Calculations on the neutral Hf_Ti defect in cubic Hf1 Ni4 Ti1 (No. 216) (24 atoms/cell) with r²SCAN yield a mean radial displacement of the defect's first coordination shell (positive outward) of 0.023 Å and a maximum displacement of a host atom from its unrelaxed position of 0.067 Å.
Calculations on the neutral Al_Cu defect in hexagonal Al3 Cu2 La1 (No. 191) (72 atoms/cell) with r²SCAN yield a mean radial displacement of the defect's first coordination shell (positive outward) of 0.078 Å and a maximum displacement of a host atom from its unrelaxed position of 0.084 Å.
With r²SCAN, we obtain for a neutral Na vacancy in NaSrRu2O6 (Pmc21) (40-atom cell) a mean radial displacement of the defect's first coordination shell (positive outward) of 0.050 Å and a maximum displacement of a host atom from its unrelaxed position of 0.072 Å.
Calculations on the neutral V_O defect (site 2 of 4) in triclinic F3 Ge3 O4 P1 (No. 1) (33 atoms/cell) with HSE yield a mean radial displacement of the defect's first coordination shell (positive outward) of -0.294 Å and a maximum displacement of a host atom from its unrelaxed position of 0.731 Å.
With r²SCAN, we obtain for a neutral C vacancy in Al2CO (P-4m2) (32-atom cell) a mean radial displacement of the defect's first coordination shell (positive outward) of -0.085 Å and a maximum displacement of a host atom from its unrelaxed position of 0.264 Å.
Calculations on the neutral V_Mn defect in rhombohedral In2 Mn1 O6 Sn1 (No. 146) (40 atoms/cell) with GGA-PBEsol yield a mean radial displacement of the defect's first coordination shell (positive outward) of 0.100 Å and a maximum displacement of a host atom from its unrelaxed position of 0.170 Å.
With r²SCAN, we obtain for the neutral Ni_Fe defect in rhombohedral Fe3 Ni4 Pt1 (No. 166) (32 atoms/cell) a mean radial displacement of the defect's first coordination shell (positive outward) of -0.016 Å and a maximum displacement of a host atom from its unrelaxed position of 0.047 Å.
Calculations on a neutral Ni-on-Pd antisite in HfPdNiAl (P-6m2) (32-atom cell) with r²SCAN yield a mean radial displacement of the defect's first coordination shell (positive outward) of -0.051 Å and a maximum displacement of a host atom from its unrelaxed position of 0.074 Å.
With r²SCAN, we obtain for the neutral V_Ir defect in rhombohedral Al3 Ir1 Mg2 (No. 166) (24 atoms/cell) a mean radial displacement of the defect's first coordination shell (positive outward) of -0.038 Å and a maximum displacement of a host atom from its unrelaxed position of 0.068 Å.
With r²SCAN, we obtain for the neutral V_Y defect (next to 6 Al and 1 Pt) in orthorhombic Al3 Pt1 Y4 (No. 25) (32 atoms/cell) a mean radial displacement of the defect's first coordination shell (positive outward) of -0.119 Å and a maximum displacement of a host atom from its unrelaxed position of 0.353 Å.
Calculations on the neutral V_O defect (site 1 of 3) in monoclinic F1 Fe1 O3 Te1 (No. 14) (48 atoms/cell) with r²SCAN (remark: not the ground state) yield a mean radial displacement of the defect's first coordination shell (positive outward) of 0.097 Å and a maximum displacement of a host atom from its unrelaxed position of 0.238 Å.
With r²SCAN, we obtain for the neutral V_Hf defect in tetragonal Cu1 Hf4 S8 (No. 119) (26 atoms/cell) a mean radial displacement of the defect's first coordination shell (positive outward) of 0.065 Å and a maximum displacement of a host atom from its unrelaxed position of 0.151 Å.